Simulation summary

Cs3CoH6(110) surface (Fm-3m), 6.2 Å thick film by r2SCAN meta-GGA → electron affinity (EA) 0.77 eV
ordered Cd0.75Hg0.25S0.5Se0.5(11-20) surface (R3m), 10.5 Å thick film by DFT-LDA → electron affinity (EA) 4.82 eV
CdSnZnO3(010) surface (P21/m), 8.8 Å thick film by PBEsol+U → electron affinity (EA) 4.37 eV
YLuS3(110) surface (Cmcm), 3.6 Å thick film by HSE06 hybrid DFT → electron affinity (EA) 4.14 eV
Ca2MgO3(001) surface (Immm), 9.8 Å thick film by r2SCAN+D4 → electron affinity (EA) 0.99 eV
WTe2 (tungsten telluride), nanosheet by r2SCAN meta-GGA → electron affinity (EA) 3.75 eV
YCuO3(100) surface (Pnma), 12.4 Å thick film by DFT (PBEsol) → electron affinity (EA) 5.68 eV
ordered Hf0.5Ti0.5SSe (C2/m), nanosheet, 2L by r2SCAN+D3(BJ) → electron affinity (EA) 5.56 eV
cubic potassium fluorogermanate(110) surface, 11.6 Å thick film by WC → electron affinity (EA) 2.04 eV
SnPtO4, neutral O vacancy defect (next to 1 Pt and 2 Sn) in a sheet, supercell of 36 atoms by r2SCAN meta-GGA (remark: doubtful) → electron affinity (EA) 5.33 eV
CsNa2H3(100) surface (Immm), 8.2 Å thick film by HSEsol → electron affinity (EA) 0.77 eV
Cs2Te3(100) surface (Immm), 4.4 Å thick film by DFT (PBEsol) → electron affinity (EA) 2.59 eV
MgZn2O3(11-20) surface (P-3m1), 9.0 Å thick film by DFT (PBEsol) → electron affinity (EA) 4.24 eV
MgLa2O4(110) surface (Cmce), 10.0 Å thick film by WC → electron affinity (EA) 1.12 eV
GdNbO4 (gadolinium niobate) (P2/c), (010) surface, 10.9 Å thick film by HSE03 → electron affinity (EA) 3.42 eV
KNaZnSe2(001) surface (C2/c), 8.1 Å thick film by HSE12s → electron affinity (EA) 2.40 eV
Cs2KIrH6(110) surface (Fm-3m), 9.3 Å thick film by r2SCAN meta-GGA → electron affinity (EA) 1.34 eV
ordered Hg0.5Zn0.5Se(110) surface (I-42d), 4.2 Å thick film by N12-SX → electron affinity (EA) 3.43 eV
YTaO4 (yttrium tantalate) (I41md), (110) surface, 12.2 Å thick film by r2SCAN meta-GGA → electron affinity (EA) 3.23 eV
Ag2SiTe3(010) surface (P21/c), 7.3 Å thick film by EV93 → electron affinity (EA) 4.14 eV
W3Mo2S5Se5 (Cm), sheet, 1 layer by r2SCAN+D3(BJ) (remark: doubtful) → electron affinity (EA) 3.88 eV
CsSrBr3 (cesium strontium bromide) (R3c), (11-20) surface, 8.4 Å thick film by r2SCAN meta-GGA → electron affinity (EA) 1.87 eV
MgPb3S2Se2 (R-3m), (10-10) surface, 3.6 Å film by r2SCAN+rVV10 → electron affinity (EA) 4.09 eV
ordered Mg0.5Cd0.5S(010) surface (Pna21), 8.1 Å thick film by r2SCAN meta-GGA → electron affinity (EA) 3.55 eV
TlCdBr3(010) surface (Pnma), 8.2 Å thick film by HSE06 hybrid DFT (remark: doubtful: a label or description may not fit the structure that was computed) → electron affinity (EA) 2.57 eV
K2Hg2AsSb (P3m1), (11-20) surface, 9.3 Å film by HSE06 hybrid DFT → electron affinity (EA) 2.82 eV
CaZnPH(11-20) surface (R-3m), 9.9 Å thick film by r2SCAN meta-GGA → electron affinity (EA) 2.78 eV
KNbO3 (potassium niobium oxide) (R-3), (11-20) surface, 10.9 Å thick film by r2SCAN meta-GGA → electron affinity (EA) 2.43 eV
BaSn2Te3(001) surface (C2/c), 8.7 Å thick film by r2SCAN meta-GGA → electron affinity (EA) 3.29 eV
ordered MgS0.5Se0.5(110) surface (I-42d), 8.2 Å thick film by rSCAN → electron affinity (EA) 3.08 eV
TiSiC2 (Pmc21), (010) surface, 11.9 Å film by r2SCAN meta-GGA → electron affinity (EA) 3.28 eV
Mg2HfO4(110) surface (C2/m), 12.6 Å thick film by rMGGAC → electron affinity (EA) 1.91 eV